crystal & symmetry & case & theory & computed band gap [eV] \\
\hline
orthorhombic CsTlAg$_2$Br$_4$ & I222 & - & SOGGA & 2.15 \\
monoclinic ordered Sn$_{0.5}$Si$_{2.5}$N$_4$ & Pm & - & HSE06 & 4.65 \\
tetragonal Cd$_2$ZnS$_2$Se & I4mm & - & r2SCAN & 0.17 \\
rhombohedral SnB$_2$VO$_6$ & R$\bar{3}$ & -1.6% uniaxial strain along [0001] & r2SCAN & 0.46 \\
triclinic ordered Mo$_{0.25}$W$_{0.75}$Rh$_2$ & P$\bar{1}$ & - & BEEF-vdW & 0.00 \\
hexagonal Co$_6$BSn$_2$ & P$\bar{6}$2m & - & MVS & 0.00 \\
Cd4GeSiO8 & P2/m & on the lattice of Cd4SnSiO8 & PBEsol & 0.48 \\
Ca4Mg4Si3Ge & I4mm & - & r2SCAN & 0.25 \\
rhombohedral Mg$_2$Hg$_2$SSe$_3$ & R3m & - & HSE06 & 0.91 \\
triclinic C$_{17}$H$_{10}$N$_5$O$_8$Se$_4$ & P$\bar{1}$ & on the lattice of C17H10N5O8S4 & HSE06+D3(BJ) & 1.12 \\
trigonal TiMo$_2$S$_2$Se$_4$ & P3m1 & - & HSE06+D3(BJ) & 0.00 \\
tetragonal FeRhPdMn & I$\bar{4}$m2 & at 3 GPa & PBEsol & 0.00 \\